{"formula": "gas-phase dissociative ionization e⁻ + LaHEt2 → LaHEt + C2H5⁺ + 2 e⁻", "xc": "ωB97M-V//ωB97X-D3(BJ)", "remark": "not checked against measurements", "reaction threshold energy from thermochemistry at 0 K [eV]": 10.75}
{"formula": "alpha-quartz O2Si", "sg": "P3221, #154", "case": "platinum interstitial, overall spin moment 0 μB when the defect charge is 0, 1 μB when it is -1", "xc": "r2SCAN", "remark": "one charge is never the lowest (negative U); one vibration describes it poorly; such values missed their lab check", "mean number of phonons emitted (Huang–Rhys factor) on relaxing in charge state 0 from the charge -1 geometry": 120, "effective phonon frequency ħΩ for charge state 0 in the 0/-1 configuration coordinate diagram [meV]": 14, "effective phonon frequency ħΩ for charge state -1 in the 0/-1 configuration coordinate diagram [meV]": 12, "spectral width of the emission at T = 0 K (h⁺ capture, initial q = -1) [eV]": 0.53}
{"formula": "a-InGaZnO4 (cooling rate 270 K/ps)", "case": "In atom (neighbours O at 2.06, 2.07, 2.14, 2.14 and 2.20 Å; nearest metal Zn at 2.94 Å; 4.93 Å from the defect) at an O vacancy (charge +1; the missing O was bonded to 1 In and 3 Zn; nearest metals In at 1.8 Å, Zn at 2.2 Å, Zn at 2.4 Å, Zn at 2.5 Å and Ga at 3.5 Å)", "xc": "r2SCAN", "remark": "a learned potential made the glass; it may ionize in a larger cell; this form is never the stable one in HSE06", "s-orbital spin population in the atom's PAW sphere [electrons]": 0.003, "atomic p spin population (PAW sphere) [electrons]": 0.001, "atomic d spin population ρ_d within the PAW radius [electrons]": 0.001}
{"formula": "gaseous YCp2", "case": "name: bis(cyclopentadienyl)yttrium", "xc": "binary-encounter-Bethe (BEB) theory on Hartree-Fock orbitals with an ωB97M-V threshold", "remark": "not checked against measurements; Hartree-Fock's electronic state may differ from DFT's", "total ionisation cross section σ_ion for 50 eV electrons [Å²]": 25.9, "total ionisation cross section σ_ion for 70 eV electrons [Å²]": 26.7, "total ionisation cross section σ_ion for 100 eV electrons [Å²]": 25.6, "total ionisation cross section σ_ion for 200 eV electrons [Å²]": 19.9, "total ionisation cross section σ_ion for 500 eV electrons [Å²]": 11.5, "total ionisation cross section σ_ion for 1000 eV electrons [Å²]": 6.96}
{"formula": "amorphous In-Ga-Zn oxide (In:Ga:Zn = 5:1:3)", "case": "In atom (bonded to 6 O at 2.16 to 2.37 Å), defect-free, quenched sample 1", "xc": "HSE06 on r2SCAN geometries", "remark": "such values missed their lab check, which had only other elements; a learned potential made the glass", "indium-115 quadrupolar coupling C_Q [MHz]": -157}
{"formula": "Br⁻ formation from gaseous SiFBrI2 by electron-induced ion-pair dissociation, leaving SiFI2⁺", "xc": "CCSD(T)//ωB97X-D3(BJ)", "remark": "not checked against measurements", "reaction threshold energy from thermochemistry at 0 K [eV]": 8.03}
{"formula": "gas-phase dissociation SnH3(NHMe) → SnH2(NHMe) + H", "xc": "PBE0-D3(BJ)//ωB97X-D3(BJ)", "remark": "not checked against measurements", "bond dissociation energy (BDE) at 0 K [eV]": 2.89}
{"formula": "gaseous 1,3,5-C6H3F3", "case": "name: 1,3,5-trifluorobenzene", "xc": "binary-encounter-Bethe (BEB) theory on Hartree-Fock orbitals with an ωB97M-V threshold", "peak value of the total electron ionisation cross-section Q_ion [Å²]": 12.8}
{"formula": "polar orthorhombic (Pca21) HfO2 with La on 6.25% of the cation sites and compensating vacancies on 1.56% of the O sites", "case": "0 GPa, one Hf30La2O63 quasirandom supercell, lowest of the unconstrained ferroelectric switching paths found, 32 formula units", "xc": "HSE06 on r2SCAN+rVV10 geometries", "remark": "not checked against measurements", "polarization reversal barrier [meV per formula unit]": 55.4}
{"formula": "reaction RhCp(CO)2* + H* → Rh(CO)2* + CpH* on Si-terminated MnP-type RhSi(011) (axes b < a < c)", "xc": "optB88-vdW//rev-vdW-DF2", "remark": "this method puts whole depositions too far uphill", "reaction energy E_rxn, non-interacting separate adsorbates [eV]": -1.36}
{"formula": "cubic CoSi", "sg": "P213, #198", "case": "hop of a host Co atom into an adjacent Co vacancy, jump vector (0.21, -0.29, 0.5) in fractional coordinates, jump length 2.7 Å", "xc": "RPBE", "remark": "not checked against measurements", "migration barrier [eV]": 3.00}
{"formula": "Y2Zn17", "sg": "R-3m", "case": "r2SCAN structure", "xc": "r2SCAN", "ballistic conductance per unit area across the (0001) plane [×10¹⁵ S/m²]": 0.387, "ballistic conductance per unit area across the (10-10) plane [×10¹⁵ S/m²]": 0.380, "ballistic conductance per unit area across the (11-20) plane [×10¹⁵ S/m²]": 0.375, "ballistic conductance per unit area across the (10-11) plane [×10¹⁵ S/m²]": 0.387}